Simulation summary

MS-B86bl gives La2Pd2In (space group P4/mbm) a density of states within about 0.2 eV of the Fermi energy of 0.559 states/eV per atom.